First-principles data

With DFT-r2SCAN, we obtain for S migration by the vacancy mechanism in GaN (P63mc) (wurtzite, on N's site, paired with a vacancy of N, charge +2) (remark: The guest and the vacancy have formal charges of one sign, so they may repel, and be kept together only by the definition) a migration barrier (within the (0 0 1) plane) of 4.17 eV, a top of the highest hop in which the guest moves of 4.06 eV and a upper bound on the migration barrier (in all three dimensions) of 4.41 eV.